{"formula": "GaN(0001) with 0.75 ML OH and 0.25 ML H2O on top Ga sites", "case": "recoil ejection of H2O from the surface, 1.05 nm² cell, 0 K, initial velocity along the outward normal given to the whole H2O unit, which is anchored by 1 O-Ga bond and whose O sits 0.52 Å below the top atom", "xc": "r2SCAN molecular dynamics", "remark": "not checked against measurements; may be off, as the trajectory didn't conserve energy well; the threshold for a recoil of one of its atoms alone could be quite different", "energy threshold for recoil-induced ejection (E_thr) [eV]": 2.49, "Eth(recoil)/E_removal(frozen atoms)": 0.94}
{"formula": "initially bare Ru(0001), then modified (added O: 11.9 per nm²)", "case": "recoil ejection of RuO from the surface, kick along the outward normal to the group RuO as a whole with ligands that it shared with its neighbours, which has 9 Ru-Ru, 2 Ru-O and 2 O-Ru bonds to the surface and whose Ru lies 1.20 Å below the highest atom, 0.76 nm² cell at 0 K", "xc": "r2SCAN molecular dynamics", "remark": "this method missed its lab check on differences between elements' cohesive energies; it probably has to squeeze past another atom; the threshold for a recoil of one of its atoms alone could be quite different", "threshold recoil energy (at which the Ru leaves as Ru) [eV]": 10.4}
{"formula": "amorphous HfO2 with 6.7 OH per nm², then modified (added HCl: 5.0 per nm²)", "case": "recoil ejection of HfCl2 from the surface, outward-normal kick to the whole HfCl2 group, 4 Hf-O and 1 Hf-Cl bonds to the surface, Hf 1.85 Å below the highest atom, 1.19 nm² cell, 0 K", "xc": "r2SCAN molecular dynamics", "remark": "not checked against measurements; may be off, as the trajectory didn't conserve energy well; may be lower, as a weaker kick's trajectory was cut short; a learned potential made the glass; the threshold for a recoil of one of its atoms alone could be quite different", "threshold recoil energy for ejection of Hf as HfCl3(OH) [eV]": 6.94}
{"formula": "hydroxylated (001) surface of monoclinic ZrO2 with 7.5 bridging OH per nm²", "case": "recoil ejection of H from the surface, outermost H coordinated to 1 O of the surface, kicked straight out along the normal, lateral cell area 1.07 nm², 0 K", "xc": "r2SCAN molecular dynamics", "remark": "not checked against measurements; a weaker kick sends it skimming sideways, and might free it in the end", "energy threshold for recoil-induced ejection (E_thr) [eV]": 6.37, "Eth(recoil)/E_removal(frozen atoms)": 1.24}